Computed values

a-InGaZnO<sub>4</sub> at a low density of 5.53 g/cm³, O atom (neighbours Ga at 1.82 Å (which has 4 O), Zn at 1.95 Å (4 O), Ga at 1.96 Å (3 O); 3.04 Å from the defect) at an O vacancy (charge 0; the missing O was bonded to 1 In and 2 Ga; nearest metals Ga at 1.5 Å, In at 1.7 Å, Ga at 2.5 Å, Zn at 3.3 Å and In at 3.4 Å)
functional: r²SCAN with half a core hole
remark: such values missed their lab check; a learned potential made the glass
ΔE<sub>onset</sub> (O K-edge XAS, relative to the same atom without the defect): -0.70 eV
O K-edge XANES centroid shift (same atom, with defect minus without): 0.33 eV